Calculated properties

When the gas-phase dissociative ionization e⁻ + SH(OEt) → SH + OEt⁺ (rearranged) + 2 e⁻ is calculated with PBE0-D3(BJ)//ωB97X-D3(BJ) (remark: not checked against measurements), the 0 K thermochemical limit for the reaction is 8.80 eV. When dissociative electron capture by gaseous CF3CH=CF2 to yield CF2CHCF2 and F⁻ (parent molecule: 1,1,3,3,3-pentafluoropropene) is calculated with r2SCAN-D4//ωB97X-D3(BJ) (remark: not checked against measurements), the 0 K thermochemical limit for the reaction is 1.51 eV. When the gas-phase dissociative electron attachment e⁻ + IrOF3 → IrOF2 + F⁻ is calculated with r2SCAN-D4//ωB97X-D3(BJ) (remark: not checked against measurements), the 0 K thermochemical limit for the reaction is -0.08 eV. We ran CCSD(T)//ωB97X-D3(BJ) on dissociative electron capture by gaseous ZnHBr to give ZnH + Br⁻ (remark: not checked against measurements) and found that its 0 K thermochemical limit for the reaction is 0.88 eV. We ran r2SCAN-D4//ωB97X-D3(BJ) on the gas-phase ion-pair formation e⁻ + IrCp(CO)(py) → IrCp(CO)⁻ + pyridine⁺ + e⁻ (py: pyridine) (remark: not checked against measurements) and found that its 0 K thermochemical limit for the reaction is 9.06 eV. When the ionizing collision of an electron with a free GeH2Cl2 molecule producing GeH2Cl + Cl⁺ + 2e is calculated with B2GP-PLYP-D3(BJ)//ωB97X-D3(BJ) (remark: not checked against measurements), the 0 K thermochemical limit for the reaction is 16.94 eV. When the gas-phase dissociative electron attachment e⁻ + NiOCl → NiCl⁻ + O is calculated with ωB97M-V//ωB97X-D3(BJ) (remark: not checked against measurements; unsure, as CCSD(T) disagrees; a ground state's spin is unsure), the 0 K thermochemical limit for the reaction is 1.89 eV. When the electron-impact fragmentation of C2H3Cl gas into a rearranged CHClCH⁺ cation and the atomic anion H⁻ (parent molecule: chloroethylene) is calculated with PBE0-D3(BJ)//ωB97X-D3(BJ) (remark: not checked against measurements), the 0 K thermochemical limit for the reaction is 12.05 eV. When NH⁻ production from N2H2 by gas-phase dissociative attachment (neutral fragment NH) (parent molecule: diazene) is calculated with B2GP-PLYP-D3(BJ)//ωB97X-D3(BJ) (remark: not checked against measurements), the 0 K thermochemical limit for the reaction is 4.80 eV. When the gas-phase dissociative electron attachment e⁻ + CH2=CF → CH2C + F⁻ (parent molecule: 1-fluorovinyl radical) is calculated with ωB97M-V//ωB97X-D3(BJ) (remark: not checked against measurements), the 0 K thermochemical limit for the reaction is 0.46 eV. We ran CCSD(T)//ωB97X-D3(BJ) on the gas-phase dissociative ionization e⁻ + GeH3Et → GeH2Et + H⁺ + 2 e⁻ (remark: not checked against measurements) and found that its 0 K thermochemical limit for the reaction is 17.22 eV. We ran B2GP-PLYP-D3(BJ)//ωB97X-D3(BJ) on the gas-phase ion-pair formation e⁻ + AlMeCl2 → AlMeCl⁺ + Cl⁻ + e⁻ (remark: not checked against measurements) and found that its 0 K thermochemical limit for the reaction is 8.45 eV. When the gas-phase ion-pair formation e⁻ + n-C6H14 → CH3CH2CHCH2CH2CH3⁺ + H⁻ + e⁻ (parent molecule: hexane) is calculated with ωB97M-V//ωB97X-D3(BJ) (remark: not checked against measurements), the 0 K thermochemical limit for the reaction is 10.26 eV. We ran r2SCAN-D4//ωB97X-D3(BJ) on the gas-phase dissociative electron attachment e⁻ + TaCl4(OSiMe3) → TaCl3(OSiMe3)⁻ + Cl (remark: not checked against measurements) and found that its 0 K thermochemical limit for the reaction is 2.61 eV. We ran CCSD(T)//ωB97X-D3(BJ) on the gas-phase dissociative ionization e⁻ + GeMe3(SiH3) → GeMe3⁺ + SiH3 + 2 e⁻ (remark: not checked against measurements) and found that its 0 K thermochemical limit for the reaction is 9.51 eV. When the electron-induced dipolar dissociation of gaseous HfF2Cl2 into F⁻ and HfFCl2⁺ is calculated with B2GP-PLYP-D3(BJ)//ωB97X-D3(BJ) (remark: not checked against measurements), the 0 K thermochemical limit for the reaction is 11.38 eV. We ran PBE0-D3(BJ)//ωB97X-D3(BJ) on the gas-phase dissociative ionization e⁻ + WOCl4(SMe2) → WOCl3(SMe2)⁺ + Cl + 2 e⁻ (remark: not checked against measurements) and found that its 0 K thermochemical limit for the reaction is 9.96 eV. We ran CCSD(T)//ωB97X-D3(BJ) on the gas-phase reaction e + Ir(O2CH) → Ir⁺ + O2CH + 2e (remark: not checked against measurements; a ground state's spin is unsure) and found that its 0 K thermochemical limit for the reaction is 11.97 eV. When the gas-phase dissociative ionization e⁻ + Ge(OH)(dmap) → Ge(OH) + dmap⁺ (rearranged) + 2 e⁻ (dmap: 1-dimethylamino-2-propoxo) is calculated with B2GP-PLYP-D3(BJ)//ωB97X-D3(BJ) (remark: not checked against measurements), the 0 K thermochemical limit for the reaction is 9.30 eV. When the gas-phase dissociative electron attachment e⁻ + GaMe2(OEt) → GaMe(OEt)⁻ + CH3 is calculated with PBE0-D3(BJ)//ωB97X-D3(BJ) (remark: not checked against measurements), the 0 K thermochemical limit for the reaction is 1.71 eV. When the gas-phase dissociative ionization e⁻ + dmae → (CH3)2NCH2CH2⁺ (rearranged) + O + 2 e⁻ (parent molecule: 2-dimethylaminoethoxyl radical) is calculated with ωB97M-V//ωB97X-D3(BJ) (remark: not checked against measurements), the 0 K thermochemical limit for the reaction is 8.71 eV. When the gas-phase dissociative ionization e⁻ + CrOCl4 → CrOCl3 + Cl⁺ + 2 e⁻ is calculated with B2GP-PLYP-D3(BJ)//ωB97X-D3(BJ) (remark: not checked against measurements; spin-contaminated), the 0 K thermochemical limit for the reaction is 14.17 eV. When dissociative ionization of gaseous ZrCl3(OAc) to ZrCl3⁺ + OAc + 2e⁻ by electron impact is calculated with r2SCAN-D4//ωB97X-D3(BJ) (remark: not checked against measurements), the 0 K thermochemical limit for the reaction is 12.78 eV. When the electron-induced dipolar dissociation of gaseous GaF(NH2) into F⁻ and Ga(NH2)⁺ is calculated with B2GP-PLYP-D3(BJ)//ωB97X-D3(BJ) (remark: not checked against measurements), the 0 K thermochemical limit for the reaction is 8.67 eV.